Calculated properties

Within ωB97X-D3(BJ), gaseous VH2⁺ (quintet, rearranged, cation of: vanadium dihydride) is found to have a shortest d(V–H) of 2.091 angstrom and a H–V–H angle of 21 degrees.